r2SCAN on HSE06 geometries run on rocksalt magnesium oxide, Cr atom occupying a Mg lattice site, charge +2, spin 1, about C2h symmetry, nucleus: O with 1 Cr at 1.98 Å and 5 Mg at 2.12 to 2.27 Å, 1.98 Å from the atom with the most spin, mean of 2 alike finished: nuclear quadrupole coupling constant of ¹⁷O = -3.16 MHz, Voronoi spin population of the atom = 0.042 electrons
r²SCAN run on ZB gallium arsenide, Mo at an interstitial site, total spin moment of 2 μB in the +2 charge state and 1 μB in the +1 charge state (remark: from an extrapolated curve; such barriers missed their lab check, and real ones can be far lower) finished: classical barrier for electron capture at charge state +2 (configuration-coordinate diagram) = 0.63 eV, classical hole-capture energy barrier from the crossing of the configuration-coordinate curves, initial charge +1 = 0.00 eV
r2SCAN+rVV10 run on clean Mo(110), W atom (in C10H24N3W; bonded to 3 N, and to Mo of the surface) of reacted W(NtBu)2(NMe2)2 (split into C10H24N3W (on Mo) and C2H6N (on Mo)), adsorbate coverage of 0.65 per nm² (remark: other products may be lower) finished: length of the shortest tungsten–nitrogen bond = 1.92 Å, length of the longest tungsten–nitrogen bond = 1.97 Å, bond length between adsorbate W and surface Mo = 2.50 Å, height relative to the topmost heavy atom of the surface before adsorption = 2.2 Å
rev-vdW-DF2 run on the reaction C2H2* → CHC* + H* on Mo/Si-terminated tetragonal MoSi2(110) (remark: this method missed its lab check) finished: intrinsic activation energy of the surface step, from the adsorbed reactant = 1.83 eV, ETS − E(gas-phase reactant) = -1.29 eV
r2SCAN ΔSCF run on baddeleyite-type hafnium oxide, Cu–Ca defect pair (Cu(i)–Ca(Hf)), charge +1, atom: O with 1 Cu at 1.82 Å, 2 Hf at 2.11 to 2.19 Å and 1 Ca at 2.32 Å, 1.8 Å from the defect (remark: such values missed their lab check) finished: initial-state contribution to the O 1s core-level shift relative to the same site in the perfect crystal = 1.19 eV
LDA run on perovskite-type BaTiO3 in which calcium replaces 2 of the barium atoms and hafnium replaces 2 of the titanium atoms in 8 formula units, a single quasirandom cell relaxed at zero stress, Cm, a ≤ b ≤ c in the pseudocubic frame, one domain at 0 K, clamped strain (remark: the same calculation in r2SCAN+rVV10 missed its lab check; functionals disagree over twofold along one direction; the cell is polar, so this may be a frozen ferroelectric's response) finished: minimum eigenvalue of the total (electronic + ionic) dielectric tensor = 25.2, intermediate principal component of the diagonalized static dielectric tensor = 137, highest principal value of the static permittivity tensor = 142
r²SCAN run on baddeleyite (zirconia), Sc–N defect pair (Sc(Zr)–N(O)), charge +1, at a 3-fold site of O, C1 symmetry, local vibrational mode: the only one, mainly a stretch of O-N finished: mode kinetic energy fraction on the defect N = 0.55, fraction of the mode's kinetic energy on one O atom 1.39 Å from the defect N atom = 0.44
RPBE on rescaled r2SCAN geometries run on platinum dialuminide (space group Fm-3m), freestanding 1.46-nm-diameter nanowire oriented along the [110] direction, wire stoichiometry Al27Pt14, 41 atoms in the 1D unit cell, temperature 300 K, axial current flow (remark: not checked against measurements) finished: Sharvin conductance = 9.28 G₀, ballistic conductance per unit area = 0.417 ×10¹⁵ S/m², per-area ballistic conductance ratio (G/A)/(G/A)_bulk = 0.481, CRTA conductivity divided by the bulk value at identical τ = 0.307
TASK on r2SCAN geometries run on cubic BN (F-43m) with Si at 6.25% of the N positions and a dopant density of 5.3 × 10²¹ /cm³, ordered neutral dopants, r2SCAN lattice parameters of the pristine host, site symmetry -43m, spin-orbit coupling neglected (remark: not checked against measurements; another form is close in energy, and other methods may prefer it; its carriers are neither clearly free nor bound; the valence band edge is ill-defined) finished: calculated band-centre energy of the second-lowest majority-spin gap-state band, referenced to the VBM = 1.54 eV, calculated onset of the second-lowest majority-spin impurity band in the band gap above the VBM = 1.05 eV, calculated top of the second-lowest majority-spin impurity band in the band gap, measured from the valence-band maximum = 2.01 eV, occupation of the second-lowest majority-spin in-gap impurity band = 100 %, fraction of the second-lowest majority-spin impurity band in the gap localized on Si = 26 %, projected weight on the silicon dopant's neighbours of the second-lowest majority-spin impurity band in the band gap = 30 %
LAK on r2SCAN geometries run on cubic BN (F-43m) with O at 3.12% of the N positions and a dopant density of 2.7 × 10²¹ /cm³, without spin-orbit coupling, periodic arrangement of neutral dopant atoms, undoped bulk r2SCAN cell dimensions (remark: not checked against measurements) finished: spectral weight of the unfolded band at the Fermi surface = 55 %, O band character at EF = 8.6 %, pre-doping band weight on the replaced atom at EF = 1.2 %
HSE06 on r2SCAN geometries run on amorphous oxide of Ga and Zn in the atomic ratio 1:2, O atom (bonded to 1 Ga and 3 Zn; 3.63 Å from the defect) at an O vacancy (charge +2; the missing O was bonded to 1 Ga and 3 Zn; nearest metals Ga at 2.1 Å, Zn at 2.4 Å, Zn at 2.4 Å, Zn at 2.6 Å and Zn at 3.3 Å) (remark: such values missed their lab check; a learned potential made the glass; includes a lasting rearrangement of the glass) finished: ¹⁷O C_Q = -2.94 MHz
r2SCAN+rVV10 run on initially clean anatase TiO2(001) after substitution of 7.0 O atoms per nm², each by 2 Cl, removal of one surface atom as TiCl4(g), periodic surface cell, 1.28 nm² in area (remark: not checked against measurements; a rebuilt layer, which a real surface needn't reach; an upper bound; the starting surface has a lower form) finished: minimum removal energy over the sites sampled, any ligands coming from the surface = 2.36 eV